{"compound": "MeSO3H adsorbed on hydroxylated monoclinic HfO2(-111), with 2.3 terminal OH and 2.3 bridging OH per nm²", "system": "coverage 0.76 per nm², intact", "method": "r2SCAN+rVV10", "remark": "at best metastable, as a reacted form is lower in r2SCAN+rVV10", "shortest bond from adsorbate O to surface Hf [Å]": 2.39, "shortest hydrogen bond (O-H···O, from the adsorbate's H to the acceptor) [Å]": 2.08, "largest change in S-O bond length on adsorption [Å]": -0.043, "largest change in O-H bond length on adsorption [Å]": 0.023, "largest change in S-C bond length on adsorption [Å]": -0.019}